a 2-atom Ti cluster on TiN(111), with a full layer of O in the places of the next N, lowest flat-lying form | r²SCAN+rVV10 (remark: an idealized termination) | shortest Ti-Ti distance within the cluster: 2.94 Å | shortest distance to a surface O atom: 1.89 Å | net Bader charge on the cluster: 2.77 e | net Hirshfeld spin moment on the cluster: 2.6 μB | adhesion energy against the free cluster frozen in this shape (positive if bound): 8.35 eV